Computed values

polar orthorhombic (Pca21) HfO2 with Sc on 3.12% of the cation sites and V on 3.12% of the cation sites, stress-free, one quasi-random Hf30ScVO64 cell, uniform polarization reversal with the polar and spacer layers swapping roles; r²SCAN+rVV10; mean displacement of the anion sublattice relative to the cation sublattice 0.538 Å; effective anion charge averaged over the switching path -1.93 e
polar Pca2₁ phase of ZrO2 with 6.25 cat.% La and 3.12 cat.% Mo, stress-free, one quasi-random Zr29La2MoO64 cell, uniform polarization reversal through the tetragonal structure; r²SCAN+rVV10; mean displacement of the anion sublattice relative to the cation sublattice 0.552 Å; effective anion charge averaged over the switching path -1.97 e
polar o-Hf0.75Zr0.25O2 with 6.25% of the cations replaced by Si, stress-free, one quasi-random Hf23Zr7Si2O64 cell, uniform polarization reversal through the tetragonal structure; r²SCAN+rVV10 (remark: the tetragonal structure is distorted); mean displacement of the anion sublattice relative to the cation sublattice 0.449 Å; effective anion charge averaged over the switching path -1.93 e
magnesium-doped Hf0.5Zr0.5O2 in the polar Pca2_1 phase, Mg on 3.12% of cation sites with compensating V_O on 1.56% of O sites, (001) film at +3% biaxial strain, one quasi-random Zr16Hf15MgO63 cell, uniform polarization reversal with the polar and spacer layers swapping roles; r²SCAN+rVV10; mean displacement of the anion sublattice relative to the cation sublattice 0.451 Å; effective anion charge averaged over the switching path -1.83 e